compound	space group	functional	B0 [GPa]	measured
RbBF4	Pnma	r2SCAN	20	-
CdHgSe2	Pna2_1	r²SCAN+rVV10	53	-
FeLi2P4O12	Pc	r²SCAN+U	61	-
AlRe4O12	P21/c	r2SCAN	170	-
Fe2O3	C2/c	r²SCAN+U	173	Fe2O3 (hematite, R-3c): bulk modulus = 228 GPa (diamond-anvil XRD)
PH4Br	P4/nmm	r²SCAN+rVV10	21	-
Be2Mn	Fd-3m	r2SCAN	107	-
Al16Os7Sc6	Fm-3m	r2SCAN	151	-
AlGa2Co2	P-3m1	r2SCAN	120	-
Be4P2S	I-4m2	r2SCAN	97	-
FeScGe	P-62m	r2SCAN	111	-
AlGaAg2Te4	I-4	r2SCAN	47	-
Bi2Sb	R-3m	r²SCAN+rVV10	31	-
RhMn2Ge	P4/mmm	r2SCAN	137	-
Cu5Nd4O11	C2/m	r²SCAN+U	132	-
VRhO4	Cmcm	r2SCAN	107	-